Calculated properties

Si(110):H with one H bonded to each outermost Si, reaction Si-H* + MoO2Cl2 → Si-MoO2Cl* + HCl (ligand exchange on a hydrogen-ended surface), 1.25 nm² cell by r2SCAN+rVV10 -> H-Cl distance at the transition state (a bond that the reaction forms) 1.43 Å, Mo-Si distance at the transition state (a bond that the reaction forms) 2.71 Å, Si-H distance at the transition state (a bond that the reaction breaks) 2.10 Å, Mo-Cl distance at the transition state (a bond that the reaction breaks) 2.63 Å, lower bound on the transition state's imaginary frequency 272 cm-1
OH-terminated α-cristobalite SiO₂(101), 4.9 single SiOH/nm², reaction O-H* + O-BCl2* → (O)2BCl* + HCl (later ligand exchange; following O-H* + BCl3 → O-BCl2* + HCl; the grafted B is bonded to one O of the surface), 1.63 nm² cell by r2SCAN+rVV10 -> H-Cl distance at the transition state (a bond that the reaction forms) 1.93 Å, B-O distance at the transition state (a bond that the reaction forms) 1.49 Å, O-H distance at the transition state (a bond that the reaction breaks) 1.03 Å, B-Cl distance at the transition state (a bond that the reaction breaks) 1.97 Å, lower bound on the transition state's imaginary frequency 38 cm-1